| Formula | Case | Theory | Remark | Zero-point correction to the forward barrier (with hydrogen) [eV] | Zero-point correction to the forward barrier (with deuterium) [eV] | Zero-point correction to the reverse barrier (with hydrogen) [eV] | Zero-point correction to the reverse barrier (with deuterium) [eV] | Zero-point correction to the reaction energy (with hydrogen) [eV] | Zero-point correction to the reaction energy (with deuterium) [eV] |
|---|---|---|---|---|---|---|---|---|---|
| regular Al-O bond near the interface of Al$_2$O$_3$ on Si(001) | 1.8 Å into the amorphous Al2O3 from interface 1, the upper (001) face of Si against Al2O3, total charge 0, reaction: Al-O + H2 → Al-H + H-O | r²SCAN | one path at one site in one model; only H's modes are counted, with one too many at the saddle; not checked against measurements | 0.056 | 0.040 | -0.091 | -0.065 | 0.147 | 0.104 |
| Si DB with Si_2O backbonding near the interface of Al$_2$O$_3$/SiO$_2$/Si(001) | 0.5 Å into the Si from interface 1, the upper (001) face of Si against SiO2, total charge 0, reaction: Si• + H2 → Si-H + H | r²SCAN | one path at one site in one model; the released atom ends up bonded, not free; only H's modes are counted; the same calculation in HSE06 missed its lab check | -0.152 | -0.108 | -0.153 | -0.108 | 0.001 | 0.001 |
| V_N near the interface of coherently strained Al$_{0.5}$Ga$_{0.5}$N on GaN(0001) | 1.0 Å into the Al0.5Ga0.5N from interface 1, the Ga face, (0001), of GaN against Al0.5Ga0.5N, total charge +2, reaction: H in the N vacancy → the vacancy + H on a nearby anion | r²SCAN | one path at one site in one model; the products have a lower arrangement; only H's modes are counted; not checked against measurements | 0.009 | 0.007 | -0.153 | -0.109 | 0.163 | 0.115 |
| dangling bond of Si3≡Si• type near the Si(001)/HfSiO$_4$ interface | 0.5 Å into the Si from interface 2, the lower (001) face of Si against HfSiO4, total charge 0, reaction: Si-H + H2O → Si-OH + H2 | r²SCAN | one path at one site in one model; only H's modes are counted; not checked against measurements | -0.173 | -0.123 | -0.017 | -0.012 | -0.156 | -0.110 |
| SiO2 on Si0.75Ge0.25(001) strained to Si | Si dangling bond (backed by two Si and one Ge, a centre of the Pb family) near the interface, 0.9 Å into the Si0.75Ge0.25 from interface 1, total charge 0, reaction: Si-H + H2S → Si-SH + H2 | r²SCAN | one path at one site in one model; the reactants have a lower arrangement; the products have a lower arrangement; only H's modes are counted; not checked against measurements | -0.106 | -0.075 | -0.068 | -0.048 | -0.037 | -0.026 |
| germanium dangling bond with two Si back-bonds and one Ge back-bond near the SiO$_2$/Si$_{0.5}$Ge$_{0.5}$(001) interface, Si$_{0.5}$Ge$_{0.5}$ relaxed | 1.4 Å into the Si0.5Ge0.5 from interface 1, total charge 0, reaction: Ge-Cl + H2O → Ge-OH + HCl | r²SCAN | one path at one site in one model; an end point may not be fully relaxed; more than one step, with one saddle converged; only H's modes are counted; not checked against measurements | -0.123 | -0.087 | -0.013 | -0.009 | -0.109 | -0.077 |
| As dangling-bond defect (Ga2In back-bonded) in the near-interface region of the Al$_2$O$_3$/In$_{0.5}$Ga$_{0.5}$As(110) stack | 1.0 Å into the In0.5Ga0.5As from interface 1, the upper (110) face of In0.5Ga0.5As against Al2O3, total charge +1, reaction: As-H + H in a bond of the channel → bare As + H2 | r²SCAN | one path at one site in one model; the bonds that change differ from those named; only H's modes are counted; not checked against measurements | -0.106 | -0.075 | -0.083 | -0.059 | -0.022 | -0.016 |